Calculated properties

r2SCAN meta-GGA gives ScHfZr₂ (P4/mmm, tetragonal) a density of states within about 0.4 eV of the Fermi level of 1.354 states/eV per atom.